{"compound": "germanium-I", "system": "S–N defect pair (S_Ge–N_Ge), lowest formation energy configuration for each q", "method": "HSE", "defect relaxation volume in charge state +1 at EF = E_VBM [Å^3]": -19.5, "relaxation volume in charge state +1 with the Fermi level at the conduction band minimum [Å^3]": -11.3, "rate of change of the formation energy with equibiaxial tensile strain in (001), charge +1, Fermi level at the top of the valence band [meV/%]": 115, "rate of change of the formation energy with uniaxial-stress tensile strain along [110], q = +1, Fermi energy at the valence band edge, lowest value over orientations [meV/%]": -24, "upper limit over orientations of the formation energy vs. tensile strain slope, uniaxial stress along [110], charge +1, Fermi energy at the valence band edge [meV/%]": 136}
{"compound": "2H-aluminium nitride", "system": "vanadium substituting for Al, lowest formation energy configuration for each q", "method": "HSE", "remark": "not checked against measurements", "defect relaxation volume in charge state +2 at EF = E_VBM [Å^3]": 1.1, "relaxation volume in charge state +2 with the Fermi level at the conduction band minimum [Å^3]": 15.1, "rate of change of the formation energy with equibiaxial tensile strain in (001), charge +2, Fermi level at the top of the valence band [meV/%]": 156, "∂E_form/∂ε for [100] uniaxial loading with free lateral relaxation, tensile strain positive, charge +2, Fermi energy at the VBM [meV/%]": 55}
{"compound": "CoSi (cobalt monosilicide)", "space_group": "P213, no. 198", "system": "bound He–vacancy pair, with the vacancy on the Si site,, 7 Co and 6 Si around the helium atom", "method": "r²SCAN", "remark": "rough, from a coarse k-mesh", "V_rel [Å^3]": 1.8}
{"compound": "α-quartz silicon(IV) oxide", "space_group": "P3221, no. 154", "system": "Li–C defect pair (Li_i–C_O), lowest formation energy configuration for each q", "method": "r²SCAN", "remark": "not checked against measurements", "defect relaxation volume for q = 0 [Å^3]": 12.5}
{"compound": "c-elemental silicon", "system": "Pt–B defect pair (Pt_Si–B_Si), lowest formation energy configuration for each q", "method": "r²SCAN", "defect relaxation volume in charge state +1 at EF = E_VBM [Å^3]": -19.0, "relaxation volume in charge state +1 with the Fermi level at the conduction band minimum [Å^3]": -21.8, "rate of change of the formation energy with equibiaxial tensile strain in (001), charge +1, Fermi level at the top of the valence band [meV/%]": 145, "rate of change of the formation energy with uniaxial-stress tensile strain along [110], q = +1, Fermi energy at the valence band edge, lowest value over orientations [meV/%]": 67, "upper limit over orientations of the formation energy vs. tensile strain slope, uniaxial stress along [110], charge +1, Fermi energy at the valence band edge [meV/%]": 69}
{"compound": "3C-carborundum", "space_group": "F-43m, no. 216", "system": "Sc substituting for Si, lowest formation energy configuration for each q", "method": "r²SCAN", "remark": "not checked against measurements", "defect relaxation volume for q = 0 [Å^3]": 9.4, "strain derivative of the formation energy in charge state 0 under tensile biaxial strain in the (001) plane [meV/%]": -180, "minimum ∂E_form/∂ε over orientations, uniaxial tension along [110] with lateral relaxation, charge state 0 [meV/%]": -97, "strain derivative of the defect formation energy for uniaxial stress along [110] (tensile strain positive), charge state 0, maximum over defect orientations [meV/%]": -94}
{"compound": "wurtzite gallium mononitride", "space_group": "P63mc, no. 186", "system": "Cd–Cd defect pair (Cd_Ga–Cd_Ga), lowest formation energy configuration for each q", "method": "r²SCAN", "remark": "not checked against measurements", "defect relaxation volume in charge state -1 at EF = E_VBM [Å^3]": 16.6, "relaxation volume in charge state -1 with the Fermi level at the conduction band minimum [Å^3]": 10.9, "rate of change of the formation energy with equibiaxial tensile strain in (001), charge -1, Fermi level at the top of the valence band [meV/%]": -313, "rate of change of the formation energy with uniaxial-stress tensile strain along [100], q = -1, Fermi energy at the valence band edge, lowest value over orientations [meV/%]": -117, "upper limit over orientations of the formation energy vs. tensile strain slope, uniaxial stress along [100], charge -1, Fermi energy at the valence band edge [meV/%]": -100}
{"compound": "α-quartz germanium(IV) oxide", "space_group": "P3121, no. 152", "system": "Hf–F defect pair (Hf_Ge–F_O), lowest formation energy configuration for each q", "method": "r²SCAN", "remark": "not checked against measurements", "defect relaxation volume in charge state +1 at EF = E_VBM [Å^3]": 9.8, "relaxation volume in charge state +1 with the Fermi level at the conduction band minimum [Å^3]": 16.5, "rate of change of the formation energy with equibiaxial tensile strain in (001), charge +1, Fermi level at the top of the valence band [meV/%]": -23, "rate of change of the formation energy with uniaxial-stress tensile strain along [100], q = +1, Fermi energy at the valence band edge, lowest value over orientations [meV/%]": -30, "upper limit over orientations of the formation energy vs. tensile strain slope, uniaxial stress along [100], charge +1, Fermi energy at the valence band edge [meV/%]": 34}